Simulation summary

Crystal  Case  Theory  Remark  ΔE_stack w.r.t. AbbA BccB [meV per unit cell]  Interlayer separation measured between the facing planes of atoms [angstrom]
double-layer InSe with no interlayer rotation at the halfway point of the slip between AbbA BccB and AbbA CaaC stacking orders  at +4% biaxial strain, sites lettered from the bottom, anions in capitals  LDA  not checked against measurements  30.15  2.940